Computed values

According to r2SCAN on HSE06 geometries, N substituting for O adjacent to Si substituting for Hf (NO–SiHf) in HfZrO4 [No. 7] (polar orthorhombic phase, Hf and Zr in alternate (001) planes, charge +2, spin 1/2, on the O site with 2 Hf and 2 Zr at a mean 2.19 Å, about C1 symmetry, nucleus: O with 1 Si at 1.64 Å, 1 Hf at 2.16 Å and 1 Zr at 2.41 Å, 2.54 Å from the atom with the most spin) (remark: in a test radical the isotropic part was over 25% off the all-electron value) has a ¹⁷O hyperfine coupling (Axx + Ayy + Azz)/3 of -5.62 MHz and a ¹⁷O anisotropic HFCC A_aniso (A∥ = A_iso + 2A_aniso) of -3.36 MHz.

According to PBEsol on HSE06 geometries, Ge substituting for Ga adjacent to Li substituting for Ga (GeGa–LiGa) in GaN (charge 0, spin 1/2, about Cs symmetry, nucleus: N with 4 Ga at 1.94 to 1.96 Å, 2.99 Å from the atom with the most spin, mean of 2 alike) has an isotropic hyperfine parameter A_iso of ¹⁴N of 2.89 MHz, a ¹⁴N anisotropic hyperfine constant b (A∥ = a + 2b) of 2.71 MHz, an e²Qq/h (¹⁴N) of 0.25 MHz and a site spin magnetisation (Voronoi-cell integration) of 0.051 electrons.